First-principles data

HSE06 hybrid DFT gives Y on La's site in hexagonal La2O3 in P-3m1 (charge -1, spin 1/2, about Cs symmetry, nucleus: La with 7 O at 2.31 to 2.76 Å, 3.95 Å from the atom with the most spin, mean of 2 alike) (remark: hardly checked against measurements for such a metal; the defect's images may have set the spin's place; the orbital term is left out, and may be large; the isotropic part lacks core polarization) a principal ¹³⁹La hyperfine value (smallest in size) of 15.1 MHz, a principal ¹³⁹La hyperfine value (middle in size) of 15.6 MHz and a principal ¹³⁹La hyperfine value (largest in size) of 16.3 MHz.